Computed values

As2O3 (P31c), at 7.5 GPa by PBEsol -> static εr 18.8; vs observed: As2O3 (senarmontite type, Fd-3m) at ambient pressure: static permittivity 3.3
Mg2SiO4 (I-42d), at 6 GPa by r2SCAN+D3(BJ)-ATM -> static εr 7.6; vs observed: Mg2SiO4 (forsterite, Pnma) at ambient pressure: static permittivity 6.5
CsLuInF7 (Amm2) by PBEsol -> static εr 7.9
Na2ZnSiTe4 (I-4) by r2SCAN -> static εr 9.4